First-principles data

Formula; Space group; Functional; Remark; Bulk modulus [GPa]
Mo6NbTa5; Immm; PET-OMat-S (machine-learned potential); -; 220
BiScO4; Cmmm; HSE06 hybrid DFT; -; 171
Cu2NiPt; I-4m2; EAM (force field); -; 177
CdNa2GeO4; I-4; GGA-PBEsol; -; 67
InBi3Se6; Cmc21; GGA-PBEsol; -; 46
Mg4HgCdS4Se2; Pm; PET-OMAD-S (machine-learned potential); -; 53
Al2CoTi; R-3m; PET-OMat-S (machine-learned potential); doubtful: the cell is unstable against strain in DFT; 113
NiPtBi2; P-3m1; GGA-PBEsol; -; 113
CuAgF6; R-3; SevenNet-0+D3(BJ) (machine-learned potential); -; 24
BiSr4Cs2SbO10; C2/m; GGA-PBEsol; -; 90
W6Nb3Mo3Pt4; Fmm2; PET-OMAD-S (machine-learned potential); -; 261
Pt6Ni5Al; C2/m; PET-OMat-S (machine-learned potential); -; 210
Cs6TeSO8F2; F-43m; SevenNet-l3i5 (machine-learned potential); -; 24
BiZr2La2Sb; Fmm2; PET-OMat-S (machine-learned potential); -; 66
Mg3NiIn3Ge2; P-62m; GGA-PBEsol; -; 65
TiWNb2O8; Cmmm; GGA-PBEsol; -; 257